Computed values

Calculations on CH3CH2CH2CH* → CH3CH2CH2C* + H* on Ir(100) with harmonic transition-state theory on rev-vdW-DF2 (remark: this method missed its lab check on barriers) yield a log10 of the forward rate coefficient in s⁻¹ at 200 °C of 12.2, a log10 of the forward rate coefficient in s⁻¹ at 300 °C of 12.3, a log10 of the forward rate coefficient in s⁻¹ at 400 °C of 12.3 and a log10 k_b (s⁻¹ per site, unit coverages) at 300 °C of 4.0.

With harmonic transition-state theory on RPBE//rev-vdW-DF2, we obtain for the reaction Ru(cod)(CO)3* → Ru(cod)(CO)2* + CO* on Ru(0001) precovered with 7.5 NH per nm² (1.59 nm² cell, cod: 1,5-cyclooctadiene) (remark: it may split as it lands; the layer has a lower arrangement that the search missed; may be too fast, as any rise to the separated fragments isn't counted; the reactant is unbound in this method, so this means little) a log10 of the forward rate coefficient in s⁻¹ at 200 °C of 12.7, a log10 of the forward rate coefficient in s⁻¹ at 300 °C of 12.8 and a log10 of the forward rate coefficient in s⁻¹ at 400 °C of 12.8.

With harmonic transition-state theory on RPBE//rev-vdW-DF2, we obtain for the elementary step BHOC(CF3)(CHC(CF3)(O))* → BH* + hfac* over Rh(100) (hfac: hexafluoroacetylacetonate) (remark: further bonds break past the saddle) a log10 of the forward rate coefficient in s⁻¹ at 200 °C of 5.0, a log10 of the forward rate coefficient in s⁻¹ at 300 °C of 6.4, a log10 of the forward rate coefficient in s⁻¹ at 400 °C of 7.3 and a log10 k_b (s⁻¹ per site, unit coverages) at 300 °C of 2.2.

Calculations on SiHBr3* → SiHBr2* + Br* on the Mo/Si-terminated (110) surface of tetragonal MoSi2 with harmonic transition-state theory on r2SCAN+rVV10//rev-vdW-DF2 (remark: the same calculation in rev-vdW-DF2 missed its lab check on barriers; it probably has a faster way to split; the saddle is mainly another motion than the bond's breaking; further bonds break past the saddle) yield a log10 of the forward rate coefficient in s⁻¹ at 200 °C of 9.9, a log10 of the forward rate coefficient in s⁻¹ at 300 °C of 10.5, a log10 of the forward rate coefficient in s⁻¹ at 400 °C of 10.9, a log10 k_b (s⁻¹ per site, unit coverages) at 300 °C of 6.6 and a log10 of the probability of reaction per surface impingement from the gas at 300 °C of 0.0.

With harmonic transition-state theory on rev-vdW-DF2, we obtain for C2* → 2 C* on the Al/Ru-terminated RuAl(110) surface (remark: this method missed its lab check on barriers) a log10 of the forward rate coefficient in s⁻¹ at 200 °C of 1.5, a log10 of the forward rate coefficient in s⁻¹ at 300 °C of 3.5, a log10 of the forward rate coefficient in s⁻¹ at 400 °C of 4.9 and a log10 k_b (s⁻¹ per site, unit coverages) at 300 °C of -4.2.

With harmonic transition-state theory on optB88-vdW//rev-vdW-DF2, we obtain for the reaction SiH3Cl* → SiH2Cl* + H* on Si-terminated CoSi2(111) precovered with 3.4 acac per nm² (1.49 nm² cell, acac: acetylacetonate) (remark: the same calculation in rev-vdW-DF2 missed its lab check on clean surfaces' barriers; the layer has a lower arrangement that the search missed; a lower path, on which other bonds change too, may exist; a lower path may have been missed; DFT didn't follow the whole path) a log10 of the forward rate coefficient in s⁻¹ at 200 °C of -2.8, a log10 of the forward rate coefficient in s⁻¹ at 300 °C of -0.4, a log10 of the forward rate coefficient in s⁻¹ at 400 °C of 1.2 and a common logarithm of the reaction probability per surface collision from the gas phase at 300 °C, layer blocking not included of -12.9.

Calculations on the reaction Pt(CH3)3(Cp)* → Pt(CH3)3* + (Cp)* on Si-terminated PtSi(011) (axes b < a < c) precovered with 15.8 Si per nm² (in-plane cell area 1.58 nm²) with harmonic transition-state theory on r2SCAN+rVV10//rev-vdW-DF2 (remark: the same calculation in rev-vdW-DF2 missed its lab check on clean surfaces' barriers; the search may have missed a lower arrangement of the layer; DFT didn't follow the whole path; may be too fast, as any rise to the separated fragments isn't counted) yield a log10 of the forward rate coefficient in s⁻¹ at 200 °C of 6.7, a log10 of the forward rate coefficient in s⁻¹ at 300 °C of 7.6, a log10 of the forward rate coefficient in s⁻¹ at 400 °C of 8.2 and a log10 of the probability of reaction per surface impingement from the gas at 300 °C of -4.9.

With harmonic transition-state theory on r2SCAN+rVV10//rev-vdW-DF2, we obtain for the reaction NiCp(NO)* → Ni(cyclo[CCHCHCHCH])(NO)* + H* on Ni-terminated δ-Ni2Si(100) (axes b < a < c) (remark: the same calculation in rev-vdW-DF2 missed its lab check on barriers; an adsorbate's ring lies on the surface, and has nearly left its metal) a log10 of the forward rate coefficient in s⁻¹ at 200 °C of 4.2, a log10 of the forward rate coefficient in s⁻¹ at 300 °C of 5.9, a log10 of the forward rate coefficient in s⁻¹ at 400 °C of 7.1 and a log10 k_b (s⁻¹ per site, unit coverages) at 300 °C of 11.6.

Calculations on the reaction CH3OH* → CH3* + OH* on Al/Cu-terminated η2-CuAl(001) (axes b < c < a) with harmonic transition-state theory on optB88-vdW//rev-vdW-DF2 (remark: the same calculation in rev-vdW-DF2 missed its lab check on barriers) yield a log10 of the forward rate coefficient in s⁻¹ at 200 °C of 2.4, a log10 of the forward rate coefficient in s⁻¹ at 300 °C of 4.3, a log10 of the forward rate coefficient in s⁻¹ at 400 °C of 5.7, a log10 k_b (s⁻¹ per site, unit coverages) at 300 °C of -12.3 and a log10 of the probability of reaction per surface impingement from the gas at 300 °C of -3.3.

Calculations on the reaction Cu(hfac)(cod)* + H* → Cu(cod)* + Hhfac* on Al-terminated θ-CuAl2(001) precovered with 13.7 H per nm² (1.83 nm² cell, Hhfac: hexafluoroacetylacetone (enol), cod: 1,5-cyclooctadiene, hfac: hexafluoroacetylacetonate) with harmonic transition-state theory on r2SCAN+rVV10//rev-vdW-DF2 (remark: the same calculation in rev-vdW-DF2 missed its lab check on clean surfaces' barriers; the surface itself rearranges; the layer rearranges into a higher form than its reference, and a lower one may exist; an adsorbed state may be short-lived; it may split as it lands; may include a further rebuilding of the surface; only an estimate, as no saddle converged; may be too fast, as any rise to the separated fragments isn't counted) yield a log10 of the forward rate constant in site⁻¹ s⁻¹ at 200 °C and unit coverages of -11.6, a log10 of the forward rate constant in site⁻¹ s⁻¹ at 300 °C and unit coverages of -7.3 and a log10 of the forward rate constant in site⁻¹ s⁻¹ at 400 °C and unit coverages of -4.2.

With harmonic transition-state theory on rev-vdW-DF2, we obtain for the reaction SiH2CH2CHCH2* → CH2CHCH2* + SiH2* on Ni/Si-terminated NiSi(010) (axes b < a < c) (remark: this method missed its lab check on barriers) a log10 of the forward rate coefficient in s⁻¹ at 200 °C of 3.6, a log10 of the forward rate coefficient in s⁻¹ at 300 °C of 5.3, a log10 of the forward rate coefficient in s⁻¹ at 400 °C of 6.5 and a log10 k_b (s⁻¹ per site, unit coverages) at 300 °C of 4.6.

Calculations on the reaction cyclo[CCCH2CHCCHCH2CH]* + O* → cyclo[CCCHCH2CHCCHCH]* + OH* on Pt(111) with harmonic transition-state theory on optB88-vdW//rev-vdW-DF2 (remark: the same calculation in rev-vdW-DF2 missed its lab check on barriers) yield a log10 of the forward rate constant in site⁻¹ s⁻¹ at 200 °C and unit coverages of -1.6, a log10 of the forward rate constant in site⁻¹ s⁻¹ at 300 °C and unit coverages of 1.1, a log10 of the forward rate constant in site⁻¹ s⁻¹ at 400 °C and unit coverages of 2.9 and a log10 k_b (s⁻¹ per site, unit coverages) at 300 °C of 1.8.